- KGaSe2 in I-42d: PBE ρ_calc 3.66 g/cc, energy relative to competing phases 6 meV per atom, cohesive energy 3.11 eV/atom
- HfTa2B4 in Immm: PBE ρ_calc 12.89 g/cc, energy relative to competing phases 16 meV per atom, cohesive energy 7.70 eV/atom, DOS at the Fermi level 0.14 per eV per atom
- LiZnInP2 in P-4m2: r²SCAN ρ_calc 4.22 g/cc, energy relative to competing phases 22 meV per atom, cohesive energy 2.97 eV/atom
- TlAgO2 in P6_3/mmc: r²SCAN ρ_calc 8.75 g/cc, DOS at the Fermi level 0.14 per eV per atom